Simulation summary

According to r2SCAN meta-GGA, Ca2Mg5Ag5 in Pmmm has a resistivity times mean free path along worst axis of 15.1 ×10⁻¹⁶ Ω m².
According to r2SCAN meta-GGA, hexagonal Ni2La2GeSi in P-6m2 has a resistivity times mean free path along worst axis of 30.3 ×10⁻¹⁶ Ω m².
According to r2SCAN meta-GGA, tetragonal Ni4Ta3 in I4/mmm has a resistivity times mean free path along worst axis of 27.2 ×10⁻¹⁶ Ω m².
At the r2SCAN meta-GGA level, tetragonal PdCo4Hf5 in P4/mmm shows a resistivity times mean free path along worst axis of 101 ×10⁻¹⁶ Ω m².
At the r2SCAN meta-GGA level, tetragonal Pd4La2GeP3 in P4mm shows a resistivity times mean free path along worst axis of 17.7 ×10⁻¹⁶ Ω m².
According to r2SCAN meta-GGA, rhombohedral GaZn8Ca3 in R3m has a resistivity times mean free path along worst axis of 19.3 ×10⁻¹⁶ Ω m².
At the r2SCAN meta-GGA level, trigonal InCo8Hf3 in P3m1 shows a resistivity times mean free path along worst axis of 17.8 ×10⁻¹⁶ Ω m² and a spin polarisation of current of 16 %.
According to r2SCAN meta-GGA, orthorhombic AlZn3Zr2 in Pmm2 has a resistivity times mean free path along worst axis of 22.3 ×10⁻¹⁶ Ω m².
At the r2SCAN meta-GGA level, Ag4Ga3Al in C2/m shows a resistivity times mean free path along worst axis of 12.7 ×10⁻¹⁶ Ω m².
According to r²SCAN+rVV10, monoclinic Bi2TlCs2 in C2/c has a resistivity times mean free path along worst axis of 169 ×10⁻¹⁶ Ω m².
At the r2SCAN meta-GGA level, rhombohedral SnNi3Ca2 in R-3m shows a resistivity times mean free path along worst axis of 18.9 ×10⁻¹⁶ Ω m².
At the r2SCAN meta-GGA level, orthorhombic ZnRhSr3 in Pmmn shows a resistivity times mean free path along worst axis of 36.3 ×10⁻¹⁶ Ω m².